Computed values

At the HSE06 on r2SCAN geometries level, an In atom (bonded to 4 O; 3.74 Å from the defect) at an O vacancy (charge 0; the missing O was bonded to 3 In and 1 Zn; nearest metals Zn at 1.6 Å, In at 2.0 Å, In at 2.0 Å, In at 2.9 Å and In at 3.1 Å) in a-InZnO (In:Zn = 1:1) (remark: such values missed their lab check, which had only other elements; a learned potential made the glass) shows a quadrupole coupling C_Q of ¹¹⁵In of 263 MHz. At the r2SCAN+rVV10 level, polar orthorhombic (Pca21) Hf0.5Zr0.5O2 with La on 3.12% of the cation sites and H on 1.56% of the anion sites (stress-free, one quasi-random Zr16Hf15LaO63H cell, uniform polarization reversal with oxygen crossing the cation planes, through Pbcm) (remark: this method missed its lab check; real films switch at far lower fields) shows an intrinsic coercive field from the path's steepest slope (forward) of 15.7 MV/cm and an intrinsic coercive field from the path's steepest slope (backward) of 15.6 MV/cm. According to HSE, Sn at the Hf position in HfSiO4 (I41/amd) (charge -1, spin 1/2, about D2d symmetry, nucleus: Si with 4 O at 1.61 to 1.63 Å, 3.65 Å from the atom with the most spin, mean of 4 alike) (remark: this charge is never the stable one; the isotropic part lacks core polarization) has an isotropic ²⁹Si hyperfine coupling a of -16.1 MHz and an axial ²⁹Si hyperfine coupling b (A∥ = a + 2b) of -1.41 MHz. According to r2SCAN ΔSCF on r2SCAN+rVV10 geometries, a Zr atom (in Cl3Zr; bonded to 3 Cl, and to 2 Si of the surface) of reacted ZrCl4 (split into Cl3Zr (on Si) and Cl (on Si)) on Si(111)-2×2 with adatoms plus rest atoms, clean (coverage 0.65 per nm²) (remark: not checked against measurements; the real surface's full reconstruction is left out; other products may be lower; less sure for a transition metal in a compound) has an initial-state part of the Zr 3d5/2 shift (relative to Zr bonded to 4 Cl in gaseous ZrCl4) of -1.13 eV. At the r²SCAN level, an H atom (of a hydroxyl; nearest O at 0.968 and 2.25 Å; its O has Zn at 1.96 Å (which has 5 O), Zn at 2.02 Å (4 O), Zn at 2.03 Å (4 O)) at interstitial H (charge +1; as a hydroxyl; nearest metals Zn at 2.5 Å, Zn at 2.6 Å, Zn at 2.6 Å, Zn at 2.7 Å and Zn at 2.9 Å) in a-InZnO (In:Zn = 1:2) (remark: such values missed their lab check, which had only other elements; a learned potential made the glass) shows a quadrupole coupling C_Q of ²H of 0.289 MHz and a field-gradient asymmetry η of 0.02. At the CCSD(T)//ωB97X-D3(BJ) level, the gas-phase ligand exchange Mo(CH3)F5 + Al(CH3)3 → Mo(CH3)2F4 + Al(CH3)2F (remark: not checked against measurements) shows a reaction enthalpy at 298 K of -123.2 kJ/mol. At the optB88-vdW on rev-vdW-DF2 geometries level, an ordered monolayer of the sulfonic acid C8H18O3S (R-SO3H → RSO3* + ½ H2, R = octyl) on pristine (110) face of RuAl (3.19 molecules per nm², 2 per cell) (remark: this kind of calculation missed its lab check; r2SCAN+rVV10's magnetism here may be an artefact; such changes were mostly too negative; noisy by about 0.05 eV) shows a change in work function on coating of -2.13 eV. According to HSE06 on r2SCAN geometries, an In atom (with a share of the trapped electrons; neighbours O at 2.08, 2.26, 2.26, 2.35 and 2.49 Å; nearest metal In at 3.02 Å; 2.81 Å from the defect) at interstitial H (charge -1; as a hydroxyl; nearest metals In at 2.6 Å, In at 2.8 Å, In at 2.8 Å, In at 2.8 Å and In at 3.2 Å) in a-InZnO (In:Zn = 2:1) (remark: such values missed their lab check, which had only other elements; a learned potential made the glass; it may ionize in a larger cell; metals trap two of the electrons, and in HSE06 such forms are almost never as stable as charge +1; includes a lasting rearrangement of the glass) has a quadrupole coupling C_Q of ¹¹⁵In of -321 MHz and a field-gradient asymmetry η of 0.09. According to RPBE ΔSCF on r2SCAN+rVV10 geometries, a surface W atom (bonded to H and 10 W, and to C of the adsorbate; level with the adsorbate-free surface's top heavy atom; one of 4 alike) beside the adsorbed product of the step AlMe2* → AlMe* + Me* (earlier: AlMe3 monomer dissociates at its bond to Me) on clean W(110) surface (coverage 0.88 per nm²) (remark: its lab check passed, but had no case like this; the product may have lower forms) has a core-level W 4f7/2 binding energy (from the Fermi level, calibrated to one measured line) of 31.24 eV and a core-level W 4f7/2 binding-energy shift (relative to the substrate's own line) of -0.15 eV. At the optB88-vdW//rev-vdW-DF2 level, the reaction Si3H8* → SiH3SiH2* + SiH3* on Ru/Si-terminated CsCl-type RuSi(110) precovered with 3.1 PF3 per nm² (0.97 nm² cell) (remark: not checked against measurements; an adsorbate has partly split; it may split as it lands) shows a reaction energy (each species adsorbed separately) of -0.96 eV. According to r²SCAN, a Ga atom (bonded to 4 O; to 5 O without the defect; 3.43 Å from the defect) at an O vacancy holding one H (charge -1; as H on metal; the missing O was bonded to 1 In and 2 Ga; nearest metals In at 1.8 Å, Ga at 2.0 Å, Ga at 2.2 Å, Ga at 3.3 Å and Ga at 3.5 Å) in a-InGaO (In:Ga = 1:5) (remark: such values missed their lab check; a learned potential made the glass; metals trap two of the electrons, and in HSE06 such forms are almost never as stable as charge +1; the sign means little, as η is near 1) has a quadrupole coupling C_Q of ⁷¹Ga of 14.4 MHz and a field-gradient asymmetry η of 0.94. According to rev-vdW-DF2 on r2SCAN+rVV10 geometries, one H2 molecule in SnO2 with an amorphous structure (remark: not checked against measurements; a learned potential made the glass; for the intact gas, which may also react with the glass; in some cells a lower path may be missing) has a barrier to permeation (highest point of the easiest path through the glass, relative to the free gas, median over 5 cells) of 2.04 eV and a barrier to diffusion (highest point of the easiest path through the glass, relative to the lowest site, median over 5 cells) of 1.61 eV.